Computed values

[HSE06] Cs4FeRuO6 [No. 13]: MFP below which phonons contribute 50% of κ_lat at room temperature (HSE06, BTE) = 1.0 nm, fractional four-phonon scattering rate Γ4/Γ_tot of heat-carrying phonons at room temperature from the HSE06 Boltzmann transport equation (BTE) = 30.1 %
[PBEsol] Ca3InO4 [No. 221], wavelength: 633, thickness: 10: lowest of the three principal plasma energies = 3.22 eV, ωp,mid/ωp,max (principal values) = 1, transparency bandwidth above the lowest plasmon energy = 1.12 eV, reflectance (633 nm) = 6 %, LSPR quality factor −ε′/ε″ (λ = 633 nm) = 0.00, CIE L* = 38
[the Wannier-Mott model (on r2SCAN's masses and permittivity)] B3 BeTe (remark: by the Wannier-Mott model): theoretical electron–hole binding energy counted in the optical gap E_opt = 0.05 eV
[r²SCAN] FeCoB2 [No. 59]: maximum on-site magnetic moment = 2.12 Bohr magnetons, magnetic polarization J = 0.80 T, absolute DOS spin polarization at EF = 4 %, energy of the lowest non-ferromagnetic order relative to the ferromagnetic state = 8 meV per magnetic atom
[r²SCAN] V2Os7C [P63/mmc]: magnetic moment = 0.00 μB/atom
[r2SCAN+U] MgFeF4 [No. 65]: formation energy per atom = -3.18 eV atom⁻¹
[G₀W₀@r2SCAN] Cu2Ag2Sn [No. 166]: inelastic lifetime τ of 2 eV electrons in the G0W0 approximation = 21.9 fs, λ_IMFP of electrons at an energy of 2 eV (G0W0) = 19.7 nm, λ_IMFP of electrons at an energy of 5 eV (G0W0) = 4.4 nm, quasihole lifetime at 2 eV from one-shot GW = 24.1 fs, G0W0 hole inelastic mean free path at 2 eV = 11.4 nm
[r²SCAN] TiNb2Cu [No. 129]: V/N = 16.1 Å^3/atom